[r2SCAN] B2 Nb1 W1 (space group Amm2): interband ε2 at 0.5 eV = 39, interband ε2 at 0.75 eV = 44, interband ε2 at 1 eV = 34, interband ε2 at 1.25 eV = 26, interband ε2 at 1.5 eV = 27, interband ε2 at 2 eV = 17
[r2SCAN] La2Cu5Zn12 (space group R-3m): interband ε2 at 0.5 eV = 150, interband ε2 at 0.75 eV = 82, interband ε2 at 1 eV = 53, interband ε2 at 1.25 eV = 31, interband ε2 at 1.5 eV = 22, interband ε2 at 2 eV = 17
[r2SCAN] Sc3HfAs4 (space group Cmmm): interband ε2 at 0.5 eV = 5.0, interband ε2 at 0.75 eV = 5.3, interband ε2 at 1 eV = 7.7, interband ε2 at 1.25 eV = 8.5, interband ε2 at 1.5 eV = 8.7, interband ε2 at 2 eV = 10
[r2SCAN] Ca2Zn7Al (space group P-4m2): interband ε2 at 3 eV = 9.5, interband ε2 at 5 eV = 4.6
[r2SCAN] Ag7 Ca3 Mg2 (space group R-3m): interband ε2 at 3 eV = 1.7, interband ε2 at 5 eV = 4.5
[r2SCAN] C2 Sc3 (space group R-3c): interband ε2 at 0.5 eV = 15, interband ε2 at 0.75 eV = 7.8, interband ε2 at 1 eV = 6.7, interband ε2 at 1.25 eV = 10, interband ε2 at 1.5 eV = 13, interband ε2 at 2 eV = 12
[r2SCAN] Hf1 N3 Zr2 (space group P-3m1): interband ε2 at 0.5 eV = 68, interband ε2 at 0.75 eV = 15, interband ε2 at 1 eV = 5.8, interband ε2 at 1.25 eV = 3.0, interband ε2 at 1.5 eV = 1.8, interband ε2 at 2 eV = 0.94
[r2SCAN] DyOs2Si2 (space group I4/mmm): interband ε2 at 0.5 eV = 47, interband ε2 at 0.75 eV = 33, interband ε2 at 1 eV = 23, interband ε2 at 1.25 eV = 17, interband ε2 at 1.5 eV = 12, interband ε2 at 2 eV = 7.3